Relaxed structures from a DFT study of the aqueous cleavage of the Si-O bond of Si(OH)3-OSi(OH)3 (a cluster model of SiO2) by H3PO4; 1 further explicit water

They can include metastable forms and fragments. Learned potentials proposed many of the starting structures.

The reactants' complex (11 H, 12 O, 1 P and 2 Si atoms, singlet), relaxed in B3LYP-D4 in a continuum of water:
26
pbc="F F F"
O 1.604 0.458 2.124
Si 1.131 -0.936 1.43
O -0.515 -0.985 1.52
O 1.855 -2.195 2.161
O 1.567 -1.04 -0.138
Si 1.33 -0.373 -1.612
O 2.08 -1.251 -2.756
O 1.862 1.165 -1.659
O -0.282 -0.372 -1.935
O -1.64 1.768 -1.167
P -1.147 2.187 0.259
O 0.338 2.182 0.397
O -1.851 3.588 0.386
O -1.844 1.292 1.345
O -1.694 -2.233 -0.575
H -1.378 0.412 1.502
H -0.994 -1.539 0.849
H 1.73 -2.338 3.111
H 3.039 -1.383 -2.711
H 1.45 1.746 -0.978
H -0.83 -1.108 -1.555
H -1.159 0.97 -1.547
H 1.233 1.257 1.683
H -1.72 4.052 1.232
H -1.504 -3.172 -0.733
H -2.66 -2.151 -0.633

The products' complex (11 H, 12 O, 1 P and 2 Si atoms, singlet), relaxed in B3LYP-D4 in a continuum of water:
26
pbc="F F F"
O -0.82 2.411 3.585
Si -0.43 1.429 2.349
O -0.695 -0.052 2.948
O 1.103 1.669 1.799
O -1.286 1.736 0.974
Si -0.59 -1.739 -0.416
O -2.104 -1.196 -0.638
O -0.271 -2.964 -1.406
O -0.435 -2.152 1.161
O -0.43 1.643 -1.568
P 0.858 0.74 -1.556
O 1.971 1.47 -0.724
O 1.309 0.423 -2.925
O 0.496 -0.513 -0.68
O 0.988 -2.25 -3.625
H -0.714 3.37 3.488
H -0.603 -0.84 2.366
H 1.844 1.547 2.414
H -2.425 -0.433 -0.132
H 0.211 -2.766 -2.265
H 0.336 -2.667 1.449
H -0.82 1.792 -0.661
H 1.726 1.606 0.236
H -2.255 1.703 1.012
H 1.856 -2.671 -3.719
H 1.179 -1.296 -3.465

An intermediate (11 H, 12 O, 1 P and 2 Si atoms, singlet), relaxed in B3LYP-D4 in a continuum of water:
26
pbc="F F F"
O 0.675 -2.408 1.24
Si -0.862 -1.851 1.235
O -0.945 -0.742 2.463
O -1.86 -3.113 1.52
O -1.345 -1.259 -0.195
Si -0.878 0.023 -1.166
O -1.529 1.529 -0.778
O 0.429 -0.074 -2.247
O -1.977 -0.341 -2.429
O 1.138 1.008 2.406
P 1.064 1.499 0.907
O 2.437 1.885 0.447
O 0.064 2.723 0.869
O 0.438 0.37 0.089
O 2.743 0.836 -1.853
H 1.371 -1.78 0.993
H -1.796 -0.312 2.645
H -1.786 -3.585 2.363
H -2.266 1.816 -1.336
H 0.184 -0.29 -3.16
H -2.841 -0.659 -2.134
H 0.368 0.417 2.63
H 1.791 0.427 -2.044
H -0.7 2.496 0.254
H 3.382 0.102 -1.807
H 2.702 1.284 -0.913

An intermediate (11 H, 12 O, 1 P and 2 Si atoms, singlet), relaxed in B3LYP-D4 in a continuum of water:
26
pbc="F F F"
O 0.603 -2.634 1.195
Si -0.891 -1.976 1.201
O -0.896 -0.878 2.444
O -1.977 -3.163 1.474
O -1.334 -1.335 -0.22
Si -0.869 -0.079 -1.211
O -1.417 1.445 -0.744
O 0.42 -0.183 -2.274
O -2.029 -0.365 -2.426
O 1.202 0.804 2.46
P 1.105 1.289 0.977
O 2.551 1.687 0.598
O 0.176 2.548 0.915
O 0.55 0.209 0.086
O 2.776 1.203 -1.879
H 1.349 -2.056 0.972
H -1.724 -0.418 2.657
H -1.944 -3.645 2.314
H -2.17 1.785 -1.249
H 0.15 -0.381 -3.184
H -2.894 -0.661 -2.11
H 0.434 0.202 2.68
H 2.72 1.556 -0.427
H -0.588 2.346 0.277
H 2.756 1.993 -2.443
H 1.94 0.709 -2.083

An intermediate (11 H, 12 O, 1 P and 2 Si atoms, singlet), relaxed in B3LYP-D4 in a continuum of water:
26
pbc="F F F"
O 2.596 1.106 -1.985
Si 2.505 0.762 -0.397
O 3.963 0.136 -0.053
O 2.236 2.031 0.588
O 1.346 -0.418 -0.115
Si -0.548 -0.236 -0.388
O -0.134 1.277 -0.928
O -0.784 -0.477 1.243
O -0.425 -1.544 -1.387
O -2.282 -0.037 -0.673
P -3.499 0.457 0.136
O -3.166 2.007 0.332
O -3.407 -0.213 1.571
O -4.821 0.212 -0.473
O 2.132 -2.771 0.416
H 1.764 1.361 -2.415
H 4.226 -0.006 0.869
H 1.354 2.434 0.542
H -0.856 1.868 -1.187
H -2.455 -0.372 1.805
H 1.668 -1.376 0.104
H -1.27 -1.857 -1.742
H -3.854 2.516 0.795
H -0.005 -0.537 1.813
H 1.46 -3.422 0.156
H 2.256 -2.902 1.37

An intermediate (11 H, 12 O, 1 P and 2 Si atoms, singlet), relaxed in B3LYP-D4 in a continuum of water:
26
pbc="F F F"
O 1.024 -2.352 0.363
Si 0.916 -1.167 1.504
O 0.548 -1.914 2.91
O 2.292 -0.334 1.713
O -0.3 -0.236 0.991
Si -1.043 0.708 -0.12
O -2.422 -0.639 -0.175
O -0.699 0.421 -1.727
O -2.256 1.721 0.345
O 0.17 2.004 -0.072
P 1.562 2.282 -0.679
O 1.745 3.852 -0.765
O 1.506 1.768 -2.174
O 2.71 1.737 0.09
O -1.471 -2.998 -0.656
H 1.708 -3.033 0.447
H 0.619 -1.414 3.737
H 2.488 0.433 1.11
H -3.211 -0.459 -0.713
H -1.133 -0.315 -2.182
H -0.548 -2.922 -0.321
H -1.987 2.646 0.449
H 1.071 4.325 -1.284
H 0.709 1.179 -2.302
H -2.117 -1.594 -0.365
H -1.881 -3.699 -0.125
